Within ωB97M-V without VV10//ωB97X-D3(BJ), gaseous GeCl(OH)3 (name: chlorotrihydroxygermane) is found to have a dipole moment of 1.01 D.
Within PBE0-D3(BJ), gaseous Ru(hfac)2(CO)2 (hfac: hexafluoroacetylacetonato) is found to have a dipole moment of 0.66 D, a HOMO level of -7.79 eV, a calculated E_LUMO − E_HOMO of 4.72 eV, a ZPVE of 405.6 kJ mol⁻¹, a standard-state entropy at 298 K of 782 J/(mol K) and a strongest IR band position (harmonic) of 1245 cm-1.